[rev-vdW-DF2] O2 adsorbed on Ir(111) precovered with 2.5 Me-amd per nm², 1.61 nm² cell, Me-amd: N,N'-dimethylacetamidinate (remark: an adsorbed state may be short-lived): minimum bond length from adsorbed-species oxygen to surface iridium = 1.99 angstrom, O–O bond length in the adsorbate = 1.46 angstrom